First-principles data

Crystal  Space group  Case  Functional  Remark  ¹⁷O quadrupole coupling constant [MHz]  Voronoi atomic spin population ρ [electrons]
m-HfO2  -  lutetium at the hafnium position adjacent to titanium at the hafnium position, charge +1, spin 1, about C1 symmetry, nucleus: O with 1 Ti at 2.08 Å and 2 Hf at 2.23 to 2.27 Å, with the most spin  r²SCAN on HSE06 geometries  -  -11.6  0.713
HfSiO4  I41/amd  Ti on Hf's site, charge -1, spin 1/2, about D2d symmetry, nucleus: O with 1 Si at 1.61 Å, 1 Ti at 2.12 Å and 1 Hf at 2.20 Å, 2.12 Å from the atom with the most spin, mean of 4 alike  r²SCAN on HSE06 geometries  -  2.82  0.018
hexagonal La2O3  P-3m1, no. 164  germanium at the lanthanum position, charge 0, spin 1/2, about C3v symmetry, nucleus: O with 1 Ge at 1.93 Å and 3 La at 2.51 to 2.56 Å, 1.93 Å from the atom with the most spin, mean of 3 alike  r²SCAN on HSE06 geometries  this charge is never the stable one  -4.57  0.137
monoclinic ZrO2  P21/c  Te on O's site, charge +1, spin 1/2, on the O site with 3 Zr at a mean 2.09 Å, about C1 symmetry, nucleus: O with 3 Zr at 2.11 to 2.37 Å and 1 Te at 2.40 Å, 2.4 Å from the atom with the most spin  r²SCAN on HSE06 geometries  this charge is never the stable one  1.93  0.156
rocksalt MgO  -  boron at the magnesium position adjacent to titanium at the magnesium position, charge +2, spin 1/2, about C1 symmetry, nucleus: O with 5 Mg at 2.09 to 2.14 Å and 1 Ti at 2.15 Å, 2.15 Å from the atom with the most spin  r²SCAN on HSE06 geometries  -  -0.75  0.019
HfZrO4  Pc, no. 7  carbon at the oxygen position adjacent to scandium at the hafnium position, polar orthorhombic phase, Hf and Zr in alternate (001) planes, charge +2, spin 1/2, on the O site with 1 Hf and 2 Zr at a mean 2.11 Å, about C1 symmetry, nucleus: O with 1 C at 1.36 Å, 1 Sc at 2.17 Å, 1 Hf at 2.21 Å and 1 Zr at 2.60 Å, 1.36 Å from the atom with the most spin  r²SCAN on HSE06 geometries  -  -7.36  0.106
theta-Al2O3  C2/m  F on O's site next to interstitial H, charge -1, spin 1/2, on the O site with 3 Al at a mean 1.83 Å, about C1 symmetry, nucleus: O with 3 Al at 1.78 to 1.85 Å, 3.37 Å from the atom with the most spin  r²SCAN on HSE06 geometries  this charge is never the stable one  2.94  0.055
α-quartz SiO2  P3221  Zr on Si's site next to interstitial Cu, charge 0, spin 1/2, about C1 symmetry, nucleus: O with 1 Si at 1.59 Å and 1 Zr at 1.94 Å, 4.05 Å from the atom with the most spin  r²SCAN on HSE06 geometries  this charge is never the stable one  -2.48  0.008